formula & space group & case & method & remark & result \\
\hline
hexagonal Ru & P6$_{3}$/mmc, no. 194 & migration of a substitutional Zn impurity atom into a neighboring V_Ru, hop length 2.64 Å, hop vector (0.33, 0.67, 0.5) in units of the lattice vectors a, b, c & PBEsol + a wind-force scattering model & the same calculation in r2SCAN missed its lab check; its sign is often wrong in transition metals & wind effective valence times resistivity, K, with the current parallel to the atomic jump (negative sign for a wind force along the electron flow) 46 μΩ·cm \\
monoclinic Mo$_{3}$Al$_{8}$ & C2/m, no. 12 & migration of a lattice Al atom into a neighboring V_Al site, 2.68 Å hop from Al 4i (nearest neighbor Al at 2.68 Å) to Al 4i (nearest neighbor Al at 2.68 Å), jump vector (-0.05, -0.5, 0.18) in fractional coordinates, β = 101° & PBEsol + a wind-force scattering model & the same calculation in r2SCAN missed its lab check; the scattering model may not suit this case; may be far off, as the crystal has few carriers; the calculated sign isn't robust; its sign is often wrong in transition metals & wind effective valence times resistivity, K, with the current parallel to the atomic jump (negative sign for a wind force along the electron flow) -165 μΩ·cm \\
W & Im-3m & jump of one solute Rh atom into a neighboring W vacancy, 2.74 Å jump with fractional vector 0.5, 0.5, 0.5 & RPBE + a wind-force scattering model & the same calculation in r2SCAN missed its lab check; its sign is often wrong in transition metals & wind effective valence times resistivity, K, with the current parallel to the atomic jump (negative sign for a wind force along the electron flow) -391 μΩ·cm \\
Ir & Fm-3m & jump of one solute V atom into a neighboring Ir vacancy, 2.72 Å jump with fractional vector 0, 0.5, 0.5 & r2SCAN + a wind-force scattering model & this method missed its lab check; rough, as its electronic state may switch along the path; not relaxed in its magnetic state; its sign is often wrong in transition metals & wind effective valence times resistivity, K, with the current parallel to the atomic jump (negative sign for a wind force along the electron flow) 141 μΩ·cm \\
IrSi & Pnma & jump of one host Si atom into a neighboring Si vacancy, 3.62 Å jump with fractional vector -0.5, 0, 0.37 & r2SCAN + a wind-force scattering model & this method missed its lab check; the crystal distorts easily, so it may depend on the cell; may depend on the cell's size; its sign is often wrong in transition metals & wind effective valence times resistivity, K, with the current parallel to the atomic jump (negative sign for a wind force along the electron flow) 191 μΩ·cm; electron-wind coefficient K = Z*$_{wind}$ ρ for current along a (negative for a push along the electron flow) 26 μΩ·cm; wind-force parameter K = Z*$_{w}$ ρ for c-axis current (negative when the electron wind pushes the atom along the electron flow) 424 μΩ·cm \\
cubic Au & Fm$\bar{3}$m, no. 225 & migration of a substitutional Ru impurity atom into a neighboring V_Au, hop length 2.92 Å, hop vector (0, 0.5, 0.5) in units of the lattice vectors a, b, c & RPBE + a wind-force scattering model & the same calculation in r2SCAN missed its lab check; the functionals differ widely; not relaxed in its magnetic state; may depend on the cell's size & wind effective valence times resistivity, K, with the current parallel to the atomic jump (negative sign for a wind force along the electron flow) -518 μΩ·cm \\
orthorhombic Rh$_{2}$Si & Pnma, no. 62 & migration of a lattice Si atom into a neighboring V_Si site, hop length 3.46 Å, hop vector (-0.5, 0, -0.29) in units of the lattice vectors a, b, c & PBEsol + a wind-force scattering model & the same calculation in r2SCAN missed its lab check; its sign is often wrong in transition metals & wind effective valence times resistivity, K, with the current parallel to the atomic jump (negative sign for a wind force along the electron flow) 146 μΩ·cm \\
tetragonal WSi$_{2}$ & I4/mmm, no. 139 & migration of a lattice Si atom into a neighboring V_Si site, hop length 2.63 Å, hop vector (-0.5, -0.5, -0.17) in units of the lattice vectors a, b, c & PBEsol + a wind-force scattering model & the same calculation in r2SCAN missed its lab check; the scattering model may not suit this case; the calculated sign isn't robust; its sign is often wrong in transition metals & wind effective valence times resistivity, K, with the current parallel to the atomic jump (negative sign for a wind force along the electron flow) 1 μΩ·cm \\
Rh & Fm-3m & jump of one solute W atom into a neighboring Rh vacancy, 2.69 Å jump with fractional vector 0, 0.5, 0.5 & r2SCAN + a wind-force scattering model & this method missed its lab check; its sign is often wrong in transition metals & wind effective valence times resistivity, K, with the current parallel to the atomic jump (negative sign for a wind force along the electron flow) 122 μΩ·cm \\
tetragonal TiAl$_{3}$ & I4/mmm, no. 139 & migration of a lattice Al atom into a neighboring V_Al site, D0_22 phase, 2.87 Å hop of Al from Wyckoff position 2b to Wyckoff position 4d, jump vector (0, -0.5, -0.25) in fractional coordinates & PBEsol + a wind-force scattering model & the same calculation in r2SCAN missed its lab check; the scattering model may not suit this case; its sign is often wrong in transition metals & wind effective valence times resistivity, K, with the current parallel to the atomic jump (negative sign for a wind force along the electron flow) -254 μΩ·cm \\
HfSi2 & Cmcm & jump of one host Si atom into a neighboring Si vacancy, 3.41 Å jump with fractional vector -0.5, 0.2, 0, from the 4c Si site whose nearest neighbor is Si at 2.58 Å to the 4c Si site whose nearest neighbor is Si at 2.39 Å & LAK + a wind-force scattering model & the same calculation in r2SCAN missed its lab check; its sign is often wrong in transition metals & wind effective valence times resistivity, K, with the current parallel to the atomic jump (negative sign for a wind force along the electron flow) -50 μΩ·cm \\
tetragonal NbAl$_{3}$ & I4/mmm, no. 139 & migration of a lattice Al atom into a neighboring V_Al site, D0_22 phase, 2.88 Å hop of Al from Wyckoff position 2b to Wyckoff position 4d, jump vector (-0.5, 0, -0.25) in fractional coordinates & LAK + a wind-force scattering model & the same calculation in r2SCAN missed its lab check; the scattering model may not suit this case; may be far off, as the crystal has few carriers; the calculated sign isn't robust; its sign is often wrong in transition metals & wind effective valence times resistivity, K, with the current parallel to the atomic jump (negative sign for a wind force along the electron flow) -41 μΩ·cm \\
cubic Al & Fm$\bar{3}$m, no. 225 & migration of a substitutional In impurity atom into a neighboring V_Al, hop length 2.83 Å, hop vector (0, 0.5, 0.5) in units of the lattice vectors a, b, c & r2SCAN + a wind-force scattering model & this method missed its lab check & wind effective valence times resistivity, K, with the current parallel to the atomic jump (negative sign for a wind force along the electron flow) -81 μΩ·cm \\
tetragonal W$_{5}$Si$_{3}$ & I4/mcm, no. 140 & migration of a lattice Si atom into a neighboring V_Si site, Si(8h) → equivalent site, d = 3.33 Å, fractional (Δx, Δy, Δz) = (-0.16, -0.16, -0.5) & PBEsol + a wind-force scattering model & the same calculation in r2SCAN missed its lab check; its sign is often wrong in transition metals & wind effective valence times resistivity, K, with the current parallel to the atomic jump (negative sign for a wind force along the electron flow) 30 μΩ·cm \\
cubic Ag & Fm$\bar{3}$m, no. 225 & vacancy-mediated jump of one V solute atom into an adjacent vacant Ag site, hop length 2.9 Å, hop vector (0, 0.5, 0.5) in units of the lattice vectors a, b, c & PBEsol + a wind-force scattering model & the same calculation in r2SCAN missed its lab check; the functionals differ widely; not relaxed in its magnetic state & wind effective valence times resistivity, K, with the current parallel to the atomic jump (negative sign for a wind force along the electron flow) -527 μΩ·cm \\
Mo5Si3 & I4/mcm & jump of one host Si atom into a neighboring Si vacancy, 3.33 Å jump with fractional vector 0.17, -0.17, -0.5, from the 8h Si site to an equivalent one & r2SCAN + a wind-force scattering model & this method missed its lab check; the calculated sign isn't robust; its sign is often wrong in transition metals & wind effective valence times resistivity, K, with the current parallel to the atomic jump (negative sign for a wind force along the electron flow) -18 μΩ·cm; wind-force parameter K = Z*$_{w}$ ρ for c-axis current (negative when the electron wind pushes the atom along the electron flow) 55 μΩ·cm; electron wind force coefficient K, ρZ*_wind, for I ⊥ c axis (negative if the atom is driven along the electron flow) -104 μΩ·cm \\